MoRuSi (molybdenum ruthenium silicide) (space group P-62m, No. 189) by GGA-PBEsol -> calculated energy gap 0.00 eV
CuHg4As3 (copper mercury arsenide) (space group P-6m2, No. 187) by GGA-PBEsol -> density of electronic states g(E) within roughly 0.2 eV on either side of the Fermi level 0.378 states/eV per atom
As2Se3 (space group C2/m) by PET-OMat-S+D3(BJ) (machine-learned potential) -> lowest optical-branch frequency at the BZ center (negative for an imaginary mode) 57.96 cm-1
YFeNi4Se8 (yttrium iron nickel selenide) (space group F-43m, No. 216) by GGA-PBE -> cell volume per atom 20.7 Å³/atom
GeSi (space group Pmma, No. 51), at 6 GPa by GGA-PBEsol -> distance from silicon to the furthest atom in its first coordination sphere 2.356 Å, dilatation ΔV/V -6.159 %
RuCo2NiSi8 (space group Cm), +2% uniaxial strain along [001] by GGA-PBE -> density of electronic states g(E) within roughly 0.4 eV on either side of the Fermi level 0.358 states/eV per atom
Cu-In-Bi compound Cu6InBi (space group Pmm2, No. 25), +3.6% biaxial strain in the (001) plane by GGA-PBEsol -> calculated energy gap 0.00 eV
HfS3Se3Sn2 (space group P3m1, No. 156) by r²SCAN+D3(BJ)-ATM -> cell volume per atom 24.6 Å³/atom